Calculated properties

BiInBr6 (R-3) was studied in a fit to the RPA's screening (on r²SCAN's bands), where its inverse range of the screening equals 1.17 Å⁻¹.